Calculated properties

Crystal & Space group & System & Theory & Remark & Result \\
\hline
Mn6FeCo5 & Immm, no. 71 & (001) facet, t_film = 11.9 Å & HISS & doubtful: it includes the strain energy of another functional's geometry & specific surface energy 1.05 J m⁻² \\
Au2Sn3 & P63/mmc, no. 194 & - & DFT-LDA & doubtful & D(E) averaged from about 0.4 eV below to about 0.4 eV above E_F 0.400 states/eV per atom \\
Ti5Co & P63/mmc, no. 194 & (10-10) facet, t_film = 14.1 Å & HSE06 hybrid DFT & - & computed band gap 0.00 eV \\
Sn3Si2GeN8 & Cm, no. 8 & - & rev-vdW-DF2 & - & electron effective mass m* 0.27 m_0 \\
TiNbMo2Al12 & I4/mmm, no. 139 & neutral antisite Nb on the Al sublattice (next to 8 Al and 4 Mo), 32 atoms per supercell, pure elements as reference & PET-OMat-S (machine-learned potential) & - & ΔE_f 0.43 eV \\
Sc8TaSbS4 & Amm2, no. 38 & - & vdW-DF-cx & doubtful: it includes the strain energy of another functional's geometry & enthalpy of mixing ΔH_mix from the Cmcm end members Sc4SbS2 and Sc4TaS2 -2.138 meV/atom \\
RhPt3Sb8 & R-3, no. 148 & neutral Pt vacancy, periodic cell with 24 atoms & DFT (PBEsol) & - & D(E) averaged from about 0.4 eV below to about 0.4 eV above E_F 0.430 states/eV per atom \\
Ag7Al & P4/mmm, no. 123 & Zn incorporated on the Al sublattice, substitution level 1/4 & DFT (PBEsol) & doubtful & D(E) averaged from about 0.4 eV below to about 0.4 eV above E_F 0.294 states/eV per atom \\